H-covered diamond(111), reaction H* + H* → H2(g) (recombinative desorption) at two neighbouring top atoms (C-H and C-H), 0.88 nm² cell
functional: r2SCAN+rVV10
remark: this method missed its lab check on barriers; a spin crossing wasn't calculated; a structure isn't fully relaxed
reverse energy barrier from the product state before desorption: 0.15 eV

a 5-atom Au cluster on bare θ-TaN(0001), ending in Ta, lowest flat-lying form
functional: GGA-PBEsol
shortest Au-Au internuclear distance in the cluster: 2.92 Å
shortest interatomic distance to Ta in the surface: 2.68 Å
net atomic charge summed over the cluster, Bader method: -3.00 e
net Hirshfeld spin moment of the cluster: 0.0 μ_B
cluster–support adhesion energy, E<sub>adh</sub> (gas-phase cluster fixed in the adsorbed geometry as reference, positive for binding): 14.85 eV

aqueous [Hf(C<sub>2</sub>H<sub>3</sub>O<sub>2</sub>)<sub>2</sub>(OH)<sub>2</sub>(H<sub>2</sub>O)<sub>2</sub>] complex, pentagonal bipyramidal, singlet, ligand bound by 3 carboxyl O; ligand, in any protonation state: acetate
functional: B3LYP-D4/C-PCM with 12 explicit outer waters
mean hafnium–carboxyl oxygen bond length: 2.258 Å
mean Hf–O(hydroxido) bond length: 2.039 Å
mean Hf–O(aqua) distance: 2.224 Å
number of hydrogen bonds donated to outer-sphere water molecules: 5
number of solute–outer water hydrogen bonds with the solute as acceptor: 6

CH<sub>3</sub>NH<sub>2</sub>* dissociation to CH<sub>3</sub>NH* + H* at the (0001) surface of ruthenium
functional: harmonic transition-state theory on RPBE//rev-vdW-DF2
base-10 logarithm of the forward reaction rate constant in s⁻¹ at 200 °C: 0.1
base-10 logarithm of the forward reaction rate constant in s⁻¹ at 300 °C: 2.3
base-10 logarithm of the forward reaction rate constant in s⁻¹ at 400 °C: 3.9
log10 of the site-normalized backward rate constant in s⁻¹ at unit coverages, 300 °C: 1.6
log10 of the fraction of gas-phase collisions with the surface that lead to reaction at 300 °C: -9.4

gas-phase reaction Ir(hfac)(CO)2 + H2 → IrH(CO)2 + Hhfac, hfac: hexafluoroacetylacetonato
functional: transition-state theory on ωB97M(2)//ωB97M-V
remark: not checked against measurements; the saddle lies below the separated products; oxidative addition wasn't searched
log10 of the pseudo-first-order rate constant in s⁻¹ at 100 Pa of co-reactant and 200 °C: -11.1
log10 of the pseudo-first-order rate constant in s⁻¹ at 100 Pa of co-reactant and 300 °C: -7.2
log10 of the pseudo-first-order rate constant in s⁻¹ at 100 Pa of co-reactant and 400 °C: -4.5

amorphous Ta2O5 with 4.7 OH per nm², reaction Mo(cht)(CO)3 → Mo(cht)(CO)2* + CO (Mo(cht)(CO)3 = tricarbonyl(cycloheptatriene)molybdenum), 1.27 nm² cell, gas at 10 Pa
functional: transition-state theory on ωB97M-V//r2SCAN+rVV10
remark: r2SCAN+rVV10 missed its lab check on sticking probabilities; one patch of a glass that a learned potential made; other bonds change too; the slab has a lower form
activation energy for reaction out of the adsorbed state from the Arrhenius equation at 250 °C: 1.55 eV
log10(k/s⁻¹) from the adsorbed state at 250 °C: -2.9
log10 k<sub>r</sub> (reverse reaction, k<sub>r</sub> in s⁻¹) at 250 °C: 4.1
lg of the reactive collision probability at the surface at 250 °C: -8.9

monoclinic (P21/c) Hf0.5Zr0.5O2 with S on 3.12% of the anion sites, stress-free, one quasi-random Hf16Zr16O62S2 cell
functional: GGA-PBEsol
remark: not checked against measurements
computed energy band gap (counting any defect levels): 2.5 eV

rutile TiO2 with 2 Ga for Ti and 1 O vacancy in 8 formula units, lowest arrangement found, (001) film at -2% biaxial strain, space group P1, the ideal rutile cell's axes a ≤ b, single domain at 0 K and fixed strain
functional: GGA-PBEsol
remark: the same calculation in r2SCAN+rVV10 missed its lab check; functionals disagree on whether it's polar; the cell is polar, so this may be a frozen ferroelectric's response; undoped rutile TiO2 comes out much too soft
Tr(ε<sub>static</sub>)/3: 85.6
static dielectric constant ε<sub>s</sub> normal to the film plane: 58.5
static dielectric constant along a: 86.5
static relative permittivity along the b axis: 112
static dielectric constant along c: 58.5

oxidative reaction of the HO<sub>2</sub>⁻ ion with the Ge–Ge linkage of GeF<sub>3</sub>–GeH<sub>3</sub> (a molecular model of germanium) in aqueous medium, 3 further explicit waters, etchant at 1 mol/L, multistep oxidation
functional: ωB97M-V/SMD//B3LYP-D4
remark: this method missed its lab check
ΔG(separated reactants → reactant complex) at 25 °C: 32.0 kJ/mol
ΔG(INT1, adduct) at 25 °C relative to separated reactants: -45.5 kJ/mol
relative Gibbs energy of the adduct INT2 (25 °C, separated reactants as zero): -27.3 kJ/mol
G<sub>rel</sub> of TS3 (breaking Ge···O bond, 2 H transfers, zero at separated reactants, 25 °C): 4.9 kJ/mol
Gibbs free energy change for forming the third intermediate (adduct) from the isolated reactants at 25 °C: -56.7 kJ/mol
Gibbs free energy of the fourth intermediate (adduct) relative to the separated reactants at 25 °C: 12.2 kJ/mol

amorphous SiO2 with 4.1 OH per nm², pivalic acid adsorbed, 1.45 nm² cell, gas at 10 Pa
functional: transition-state theory on ωB97M-V//r2SCAN+rVV10
remark: not checked against measurements; one patch of a glass that a learned potential made; the slab has a lower form
log10 of the fractional coverage of physisorbed or chemisorbed intact molecules in equilibrium with the gas at 250 °C, not counting reactions: -2.7

amorphous InGaZnO<sub>4</sub> generated with a cooling rate of 3 K/ps, Ga atom (bonded to 4 O; 3.84 Å from the defect) at interstitial H (charge +1; as a hydroxyl; nearest metals Zn at 2.4 Å, In at 2.6 Å, In at 2.7 Å, In at 2.8 Å and In at 2.8 Å)
functional: HSE06 on r2SCAN geometries
remark: such values missed their lab check; a learned potential made the glass
⁷¹Ga quadrupolar coupling constant C_Q: -13.8 MHz

entrance-channel complex of the gas-phase MoOCl<sub>3</sub> + Al(CH<sub>3</sub>)<sub>3</sub> → MoO(CH<sub>3</sub>)Cl<sub>2</sub> + Al(CH<sub>3</sub>)<sub>2</sub>Cl exchange reaction, doublet
functional: r2SCAN-D4//ωB97X-D3(BJ)
remark: not checked against measurements
H − H(separated reactants) at 298 K: -98.5 kJ/mol

amorphous In-Ga-Zn-O (In:Ga:Zn = 1:1:2), O atom (bonded to 2 Ga and 1 Zn; 2.59 Å from the defect) at interstitial H (charge -1; as H on metal; nearest metals Ga at 1.6 Å, Ga at 2.4 Å, In at 2.4 Å, Zn at 2.5 Å and Zn at 3.2 Å)
functional: r²SCAN
remark: such values missed their lab check; a learned potential made the glass; usually not the lowest form at this charge
oxygen-17 quadrupolar coupling C_Q: 6.91 MHz
EFG asymmetry parameter η: 0.37

bare W(110), diethyl sulfide adsorbed, 1.13 nm² cell, gas at 10 Pa
functional: transition-state theory on optB88-vdW//r2SCAN+rVV10
remark: not checked against measurements
log10 of the fractional coverage of physisorbed or chemisorbed intact molecules in equilibrium with the gas at 250 °C, not counting reactions: 0.0

gaseous TiCpMe⁻, quartet, anion of: (cyclopentadienyl)(methyl)titanium
functional: ωB97X-D3(BJ)
remark: a ground state's spin is unsure; more diffuse functions might bind the anion more
length of the shortest bond between central Ti and ligand C: 2.244 Å
center-to-ligand d<sub>max</sub>(Ti–C): 2.366 Å
angle at Ti between C and the center of the Cp ring: 180 °

orthorhombic ZrAl (space group Cmcm), zirconium self-interstitial (Zr<sub>i</sub>)
functional: PBEsol + transition-state theory with r2SCAN vibrations
remark: the same calculation in r2SCAN missed its lab check on diffusion in compounds; its lowest form is Zr on Al's site plus Al interstitial
log10 of the defect diffusion coefficient along the b axis in cm²/s at 300 °C: -11.5

dissociation of adsorbed Ti(NH<sub>3</sub>)Br<sub>2</sub> into adsorbed Ti(NH<sub>2</sub>)Br<sub>2</sub> and H on the N/Ti-terminated TiN(100) surface
functional: r2SCAN+rVV10//rev-vdW-DF2
remark: the same calculation in rev-vdW-DF2 missed its lab check
reaction barrier measured from the adsorbed reactant: 0.59 eV

gas-phase reaction Hf(MeCp)2(CH3)2 + HOSiH2OSiH2OH → Hf(OSiH2OSiH2OH)(MeCp)2(CH3) + CH4, second reactant: a molecular model of a pair of neighbouring silanols; surface modeled: silica
functional: transition-state theory with Eckart tunneling on PBE0-D3(BJ)//ωB97X-D3(BJ)
remark: not checked against measurements; a proton relay through the neighboring OH wasn't searched, and can be far lower; overstated, as the saddle lies below the reactants
log10 of the high-pressure-limit rate constant (cm³ molecule⁻¹ s⁻¹) at 100 °C: -17.0
log10 of the high-pressure-limit rate constant (cm³ molecule⁻¹ s⁻¹) at 200 °C: -17.2
log10 of the high-pressure-limit rate constant (cm³ molecule⁻¹ s⁻¹) at 300 °C: -17.3
log10 of the high-pressure-limit rate constant (cm³ molecule⁻¹ s⁻¹) at 400 °C: -17.4

HfSi (space group Pnma), (100) surface, outer planes as cut: Si/Si/Hf/Hf at depths of 0.0/0.6/1.5/2.5 Å, axes: 6.9 × 3.8 × 5.2 Å
functional: rev-vdW-DF2
remark: not checked against measurements
specific surface energy (at mid-range chemical potentials): 2.2 J m-2
specific surface energy (Si-poor limit): 2.5 J m-2
specific surface energy (Si-rich limit): 1.9 J m-2

amorphous Si<sub>3</sub>N<sub>4</sub> surface with 4.3 NH<sub>2</sub> nm⁻² and 4.3 NH nm⁻², reaction N-H* + Mo(NtBu)2(NMe2)2 → N-Mo(NtBu)2(NMe2)* + HNMe2 (Mo(NtBu)2(NMe2)2 = bis(tert-butylimido)bis(dimethylamido)molybdenum) at a full inhibitor layer of acetylacetone (enol) (bound by Hacac + NH2* → C5H7O2* + NH3; 3.4 per nm²), 1.16 nm² cell
functional: optB88-vdW//r2SCAN+rVV10
remark: not checked against measurements; from a constrained structure, not a true saddle; its edge-sharing tetrahedra may be unusually reactive; one patch of a glass that a learned potential made; the slab has a lower form
apparent barrier (transition state vs. separated reactants): 6.37 eV
shift of the transition-state energy by the inhibitor, inhibited less uninhibited surface, each at its best site: 6.94 eV

elementary step CHCCHCHC* + * → CCHCHC* + CH* on Rh(111)
functional: optB88-vdW//rev-vdW-DF2
remark: not checked against measurements
ΔE<sub>rxn</sub> (species adsorbed separately): -0.27 eV

bare (10-10) facet of hexagonal wurtzite ZnO, Cl atom (bonded to 2 Zn of the surface) of the adsorbed product of the step HfCl4 → HfCl3* + Cl*, coverage 0.75 per nm²
functional: r2SCAN ΔSCF on r2SCAN+rVV10 geometries
remark: its lab check passed, but had no case like this; the product may have lower forms
Cl 2p3/2 binding energy (referenced to the vacuum level of the adsorbate-free surface, calibrated to one measured line): 203.55 eV

unsupported (100) thin film of β-phase (C2/m) Ga<sub>2</sub>O<sub>3</sub> with a thickness of 6 cation layers, indexed on a 12.2 × 3.0 × 5.8 Å cell, 2×1 cell, with 1 × (O replaced by 2 Cl) on each face per 35 Å² cell
functional: r2SCAN+rVV10
remark: the same calculation in HSE06 missed its lab check; the k-mesh can miss a band edge
ionisation energy from the bulk band edge (mean of both faces): 9.20 eV

wurtzite-phase GaN (0001) layer between two grounded Ti-terminated TiN (111) contacts, 8 cation planes thick, rock-salt TiN strained to fit the film, abrupt single-domain model
functional: PBEsol with a finer k-mesh on r2SCAN+rVV10 geometries
remark: the same calculation in HSE06 missed its lab check; the electrode is strained by up to 6.6%; carriers spilled into the film in r2SCAN+rVV10, so barriers and fields reflect a pinned band edge, not the interface; in GaN, electron barriers came out too high and hole barriers too low
electron Schottky barrier height with polarization pointing away from the interface: -0.11 eV
electron barrier height for polarization directed toward the interface: 0.48 eV
hole barrier Φ<sub>h</sub> at the interface with negative bound polarization charge: 2.01 eV
hole Schottky barrier height with polarization pointing toward the interface: 1.42 eV

free pair of neutral sulfur and potassium atoms, lowest electronic state found, the interaction energy over the bare nuclei's repulsion
functional: scalar-relativistic r2SCAN
remark: not checked against measurements
interatomic screening function at 0.15 Å separation: 0.366
interatomic screening function at 0.2 Å separation: 0.280
interatomic screening function at 0.25 Å separation: 0.223
interatomic screening function at 0.3 Å separation: 0.185
interatomic screening function at 0.35 Å separation: 0.150
interatomic screening function at 0.4 Å separation: 0.121

periclase (magnesium monoxide), magnesium monovacancy (V<sub>Mg</sub>), charge +1, spin 3/2, about C2v symmetry, nucleus: Mg with 6 O at 2.06 to 2.13 Å, 2.12 Å from the atom with the most spin, mean of 2 alike
functional: DD-PBE0 on HSE06 geometries
remark: HSE06, which gave the structure, may spread the hole too far; the isotropic part lacks core polarization
isotropic hyperfine constant a(²⁵Mg): 1.27 MHz
anisotropic ²⁵Mg hyperfine coupling constant b (A∥ = a + 2b): 0.08 MHz

pseudomorphic W on bare cubic TaN(100)
functional: GGA-PBEsol
remark: the same calculation in r2SCAN+rVV10 missed its lab check on wetting; depends on the slab's thickness, as the crystal is unstable; a soft, vacancy-free slab, unlike the real crystal; the slab's layers can slide, which moves energies by 0.2 eV
formation energy per atom of monolayer 1 relative to the unstrained bulk metal (negative = wetting): 1.81 eV
first-monolayer wetting energy per unit area relative to the bulk metal (negative = wetting): 3.01 J m-2
average energy per atom to desorb the whole first monolayer as free atoms: 7.33 eV

clean Co(0001), surface Co atom (bonded to 9 Co, and to Si and Cl of the adsorbate; 0.1 Å above the adsorbate-free surface's top heavy atom) beside reacted SiHCl3 (split into Cl2Si (on Co), H (on Co) and Cl (on Co)), coverage 1.19 per nm²
functional: r2SCAN ΔSCF on r2SCAN+rVV10 geometries
remark: its lab check passed, but had no case like this; other products may be lower; about the mean of a spin-split line
binding energy offset of the cobalt 2p3/2 photoemission peak from the substrate's own peak: -0.12 eV
ΔBE_initial(Co 2p3/2) vs. substrate peak: -0.15 eV
final-state component of the Co 2p3/2 CLS (referenced to the substrate line): 0.03 eV

an O vacancy in amorphous In-Zn oxide (In:Zn = 1:3), mean over samples
functional: HSE06 (relaxed in HSE06) + transition-state theory with r2SCAN prefactors
remark: a learned potential made the glass; not checked against measurements
Arrhenius activation energy of the defect diffusivity (q = +2, 100–400 °C): 1.27 eV

δ-ZnCl2(100), reaction Zn(CH3CN)2* + 2 Cl* → Zn vacancy + ZnCl2(CH3CN)2(g) at a top Zn atom (originally bonded to 4 Cl), 1.82 nm² cell
functional: HSE06-D3(BJ)//r2SCAN+rVV10
remark: not checked against measurements; a state may be metastable
etch product desorption energy: 2.34 eV

periodic bulk crystal of SnF<sub>4</sub> (space group I4/mmm), etch reaction SnF4(s) + CH3OH(g) → SnF3(OCH3)(g) + HF(g)
functional: RPBE//r2SCAN+rVV10
remark: only r2SCAN+rVV10 has a lab check's verdict
ΔE<sub>rxn</sub> per atom removed (overall reaction): 0.55 eV

CuCl<sub>2</sub>(001) slab, reaction Cu* + 2 Cl* + CH3CN(g) → Cu vacancy + CuCl2(CH3CN)(g) at a top Cu atom (originally bonded to 4 Cl), 1.67 nm² cell
functional: rev-vdW-DF2//r2SCAN+rVV10
remark: not checked against measurements; a lower magnetic state may exist; its electronic state is in doubt
ΔE<sub>rxn</sub> per atom removed (overall reaction): 2.06 eV